First-principles data

Formula & Symmetry & Case & Functional & Remark & Result \\
\hline
β-silicon nitride & - & germanium substituting for silicon paired with a missing nitrogen atom, on the N site with 3 Si neighbours at a mean 1.74 Å, net spin 1 μB at charge -2 and 0 μB at charge -3, in a metastable form at charge -2 & HSE06 + one-dimensional multiphonon theory & it has rearranged away from the named sites; other routes probably dominate; the repulsion is overstated; such values missed their lab check badly, and real capture can be far faster & direct NMP electron capture cross section, 300 K, charge state -2 1.4e-23 cm²; direct NMP electron capture cross section, 450 K, charge state -2 1e-22 cm²; nonradiative electron capture coefficient at room temperature, direct multiphonon emission, for a center initially in charge state -2 1.9e-16 cm³/s; activation energy of the electron capture cross-section near 300 K, charge state -2 0.14 eV \\
adsorbate-free Cu(111) & - & N atom (bonded to 2 N, and to Cu of the surface) of intact adsorbed benzotriazole, coverage 1.14 per nm² & PBEsol ΔSCF on r2SCAN+rVV10 geometries & its lab check passed, but had no case like this & N 1s XPS peak position on a Fermi-referenced binding-energy scale calibrated with one measured line 400.19 eV \\
gaseous ReO(OH) & - & name: hydroxooxorhenium & binary-encounter-Bethe (BEB) theory on Hartree-Fock orbitals with an ωB97M-V threshold & not checked against measurements; Hartree-Fock's electronic state may differ from DFT's & 10 eV total electron ionisation (EI) cross-section 0.145 Å²; 12 eV total electron ionisation (EI) cross-section 0.513 Å²; 15 eV total electron ionisation (EI) cross-section 1.23 Å²; 20 eV total electron ionisation (EI) cross-section 2.88 Å²; 30 eV total electron ionisation (EI) cross-section 5.26 Å²; 50 eV total electron ionisation (EI) cross-section 7.28 Å² \\
the reaction CH2C(C)CH2* → CH2CC* + CH2* on Al-terminated RuAl(100) & - & - & harmonic transition-state theory on RPBE//rev-vdW-DF2 & - & base-10 logarithm of the forward reaction rate constant in s⁻¹ at 200 °C -9.4; base-10 logarithm of the forward reaction rate constant in s⁻¹ at 300 °C -5.4; base-10 logarithm of the forward reaction rate constant in s⁻¹ at 400 °C -2.5; log10 of the reverse rate constant in s⁻¹ at 300 °C, per site at unit coverages 2.6 \\
hydrogenated amorphous silicon carbide (SiC:H) with 42% H (modelled as Si40C44H60) & - & reaction Si-H + H2O → Si-OH + H2 of one molecule with one Si-H bond, at the bond with the lowest transition state found & r2SCAN+rVV10 & barely checked against measurements; the glass is a bond-switching model; probably about 0.2 eV too low, to judge by coupled cluster on molecules & transition-state energy above the molecule's lowest state beside the bond 1.44 eV \\
reaction COH* → OH* + C* on Si-terminated hexagonal MoSi2(10-11) & - & - & rev-vdW-DF2 & not checked against measurements & energy change of the surface reaction, each species adsorbed on its own -1.46 eV \\
Hf-doped InGaZnO4 (R3m, 11.1% of Zn sites substituted, 1.4×10²¹ cm⁻³) & - & crystal with Ga and Zn in separate layers, periodic array of neutral dopants, at the undoped r2SCAN lattice, no spin-orbit coupling & r2SCAN & the same calculation in HSE06 missed its lab check & calculated dopant-induced band-gap change ΔE_g between host-derived band edges 0.124 eV \\
Ta-O cleavage by aqueous HO2⁻ (O-O bond preserved) in a TaO(OH)2-OTaO(OH)2 cluster representing Ta2O5 & - & 3 further explicit waters, etchant at 1 mol/L, a path on which the metal first binds the new group & LC-ωPBE-D3(BJ)/SMD//B3LYP-D4 & this method missed its lab check; includes the metal's uptake of water; the metal may hold too few waters; forms with a further bridge, which can be much lower, were left out & G_rel of the reactant complex (RC) at 25 °C, with the infinitely separated reactants set to zero -84.6 kJ/mol; ΔG for forming the first intermediate, with the bond unbroken and a new non-water ligand on the metal, from the separate reactants at 25 °C -118.2 kJ/mol; ΔG(IM2) relative to isolated reactants (bond unbroken, new metal-bound group other than H₂O, T = 25 °C) -110.8 kJ/mol; ΔG(separated reactants → TS3, 25 °C) for Ta–O formation coupled with 2 H transfers -106.2 kJ/mol; G(INT3) − G(separated reactants) at 25 °C with the bond intact and a new non-water group bound to the metal -139.3 kJ/mol; ΔG of the product complex vs. separated reactants (25 °C) -84.9 kJ/mol \\
reaction BCl2(NH3)⁺(g) → BCl(NH3)⁺(g) + Cl(g) & - & - & ωB97M-V//ωB97X-D3(BJ) & not checked against measurements & 0 K dissociation energy 5.43 eV \\
wz-AlN with a cation-site Ga concentration of 8.33% & - & stress-free, one quasi-random Al44Ga4N48 cell, single domain & r2SCAN & not checked against measurements & piezoelectric tensor component e33 1.37 C/m2; piezoelectric tensor component e31 -0.56 C/m2; piezoelectric tensor component e15 -0.31 C/m2; effective thin-film piezoelectric coefficient e31,f -0.93 C/m2 \\
reaction Mo(PhEt)* + O* → Mo(cyclo[C(CHCH3)CHCHCHCHCH])* + OH* on Mo(321) & - & PhEt: ethylbenzene & RPBE//rev-vdW-DF2 & this method puts whole depositions too far uphill & energy change of the surface reaction, each species adsorbed on its own -0.22 eV \\
NiAl (nickel monoaluminide) & Pm-3m & step running along the [1-10] direction on the (110) facet, unreconstructed, one layer high, from the vicinal (4 4 -1) surface with terraces 11.4 Å wide, second lowest-energy edge termination in PBEsol at midway chemical potentials, whose least coordinated atom is Ni with 7 neighbours, with 0.5 fewer Al atoms per period than the crystal and its terraces would have & r2SCAN+rVV10 on rescaled PBEsol geometries & this method missed its lab check & step formation energy per period at chemical potentials midway between the elemental limits 970 meV; step energy per unit length at chemical potentials midway between the pure-element limits 240.0 meV/Å; step energy per repeat unit under Ni-rich conditions (Δμ_Ni = 0 relative to elemental Ni) 625 meV; step energy per repeat unit under Al-rich conditions (Δμ_Al = 0 relative to elemental Al) 1314 meV \\
isolated slab with 5 metal-atom layers built from bulk P21/c Hf0.5Zr0.5O2 in the (111) orientation & - & Hf and Zr in alternate planes, at +3% biaxial strain, bare & one-shot HSE06 on r2SCAN+rVV10 orbitals and geometries & not checked against measurements; the k-mesh can miss a band edge & ionization energy averaged over both surfaces 7.77 eV; electron affinity averaged over both surfaces 2.33 eV; calculated E_g (counting any surface states) 5.44 eV \\
one Rh adatom on unsupported graphene with one missing C atom, under 4% biaxial tension & - & at the transition state for passing through & r2SCAN+rVV10 & - & distance from the sheet's mid-plane 0.00 Å; Bader charge on the Rh atom 0.33 e; shortest Rh–C interatomic distance 1.80 Å; sheet deformation energy 0.58 eV \\
gas-phase reaction [AlMe2(NEtMe)]2 → 2 AlMe2(NEtMe) & - & - & a collision-limit estimate on r2SCAN-D4//PBE0-D3(BJ) & not checked against measurements & upper limit of log10 k∞ (k∞ in s⁻¹) at 200 °C -3.3; upper limit of log10 k∞ (k∞ in s⁻¹) at 300 °C 0.9; upper limit of log10 k∞ (k∞ in s⁻¹) at 400 °C 3.8 \\
reaction NbBr5* + SiH3* → NbBr4* + SiH3Br* on the Si-terminated NbSi2(10-12) surface & - & - & harmonic transition-state theory on RPBE//rev-vdW-DF2 & the surface itself rearranges; the barrier may be too low, as DFT didn't follow the whole path & log10 of the forward rate constant in s⁻¹ at 200 °C, per site at unit coverages 1.1; log10 of the forward rate constant in s⁻¹ at 300 °C, per site at unit coverages 3.2; log10 of the forward rate constant in s⁻¹ at 400 °C, per site at unit coverages 4.6; log10 of the reverse rate constant in s⁻¹ at 300 °C, per site at unit coverages -0.7 \\